Q: What does DFT-r2SCAN give for CoNiZnGe (space group F-43m)?
A: The average Bader volume of Co is 11.4 Å3, the average Bader volume of Ni is 11.6 Å3, the average Bader volume of Zn is 10.5 Å3 and the average Bader volume of Ge is 13.8 Å3.

Task: estimate the DFT-r2SCAN result for Ge3Se4 (space group C2/m).
Answer: average Bader volume of Ge 16.2 Å3 and average Bader volume of Se 28.2 Å3

Task: estimate the r2SCAN+U result for tetragonal LiMnO2 (space group I41/amd).
Answer: average Bader volume of Li 3.0 Å3, average Bader volume of Mn 7.9 Å3 and average Bader volume of O 13.1 Å3

Task: estimate the DFT-r2SCAN result for LaScPt$_{2}$Cu (space group I-4m2).
Answer: average Bader volume of La 20.9 Å3, average Bader volume of Sc 11.0 Å3, average Bader volume of Pt 26.4 Å3 and average Bader volume of Cu 16.6 Å3

Task: estimate the r2SCAN+rVV10 result for La4Bi4O3S8F (space group I-42m).
Answer: average Bader volume of La 19.2 Å3, average Bader volume of Bi 23.4 Å3, average Bader volume of O 12.7 Å3, average Bader volume of S 28.0 Å3 and average Bader volume of F 11.4 Å3

Q: What does r2SCAN+rVV10 give for PtInTe4 (space group C2/m)?
A: The average Bader volume of Pt is 21.3 Å3, the average Bader volume of In is 20.1 Å3 and the average Bader volume of Te is 31.2 Å3.

Q: What does r2SCAN+U give for FrCuNiF6 (space group Imma)?
A: The average Bader volume of Fr is 38.8 Å3, the average Bader volume of Cu is 7.1 Å3, the average Bader volume of Ni is 8.3 Å3 and the average Bader volume of F is 13.3 Å3.

Q: What does r2SCAN+rVV10 give for C$_{12}$H$_{11}$BrO$_{4}$ (space group P-1)?
A: The average Bader volume of C is 9.1 Å3, the average Bader volume of H is 5.8 Å3, the average Bader volume of O is 14.7 Å3 and the average Bader volume of Br is 36.1 Å3.

Task: estimate the DFT-r2SCAN result for Ti$_{6}$C$_{4}$P (space group Cmcm).
Answer: average Bader volume of Ti 9.0 Å3, average Bader volume of C 13.1 Å3 and average Bader volume of P 21.3 Å3

Q: What does DFT-r2SCAN give for LaMg$_{3}$Zn$_{2}$ (space group C2/m)?
A: The average Bader volume of La is 26.7 Å3, the average Bader volume of Mg is 10.7 Å3 and the average Bader volume of Zn is 39.4 Å3.

Task: estimate the DFT-r2SCAN result for Sr2PtCu (space group P21/m).
Answer: average Bader volume of Sr 21.5 Å3, average Bader volume of Pt 37.5 Å3 and average Bader volume of Cu 28.0 Å3

Task: estimate the DFT-r2SCAN result for ScHf$_{2}$NiCu$_{2}$Al$_{3}$ (space group Amm2).
Answer: average Bader volume of Sc 11.1 Å3, average Bader volume of Hf 15.1 Å3, average Bader volume of Ni 24.8 Å3, average Bader volume of Cu 22.7 Å3 and average Bader volume of Al 10.7 Å3